Pt8Ge3Si5 [Pm], +1% biaxial strain in the (001) plane | PBEsol | a-axis lattice constant 5.720 Å | lattice parameter b 3.661 Å | unit-cell parameter c 11.89 Å | ρ_calc 12.79 g/cm^3 | average nearest-neighbor distance 2.450 Å | minimum first-shell distance around Ge 2.492 Å
Ag2GaVTe4 [I-4] | LDA | magnetic moment 0.25 μ_B/atom
B2 cesium chloride | r²SCAN+rVV10 | calculated bandgap 5.81 eV; vs expt.: band gap = 8.3 eV (CsCl type, mostly low-temperature values)
manganese sulfide (MnS) [R-3m, #166] | PET-OMat-S (machine-learned potential) | ΔHf -0.53 eV per atom; vs expt.: MnS (green, I, Fm-3m): formation enthalpy = -48.8 kcal/mol